Computed values

According to PBEsol on HSE06 geometries, C on O's site next to Nb on Zr's site in monoclinic ZrO2 (P21/c) (charge 0, spin 1/2, on the O site with 4 Zr at a mean 2.21 Å, about C1 symmetry, nucleus: Zr with 6 O at 2.04 to 2.29 Å and 1 C at 2.38 Å, 2.38 Å from the atom with the most spin) (remark: not checked against measurements; this charge is never the stable one) has a quadrupole coupling eQVzz/h of ⁹¹Zr of -21.2 MHz.